crystal	symmetry	functional	result
Ta<sub>2</sub>NbW<sub>6</sub>Al<sub>3</sub>	Immm, No. 71	DFT (PBEsol)	average bond length from Nb to its 8 closest atoms 2.727 Å
NbCr2Mn3Ru6	C2/m	DFT (PBEsol)	average bond length from Nb to its 8 closest atoms 2.604 Å; average bond length from Cr to its 8 closest atoms 2.581 Å
Nb4WAl	C2/m	DFT (r2SCAN)	average bond length from Nb to its 8 closest atoms 2.837 Å
Li<sub>3</sub>TaNb<sub>2</sub>Co<sub>3</sub>Al<sub>3</sub>	Imm2, No. 44	hybrid DFT (HSE06)	average bond length from Nb to its 8 closest atoms 2.546 Å